Calculated properties

Task: estimate the r2SCAN, of the electrons alone, at long wavelengths result for InAl2N3 (space group Cmc21).
Answer: birefringence 0.048 and n 2.248

Task: estimate the r2SCANh result for orthorhombic titanium tungsten oxide Ti3W2O12 (space group Pbcn, #60).
Answer: computed electronic band gap 3.56 eV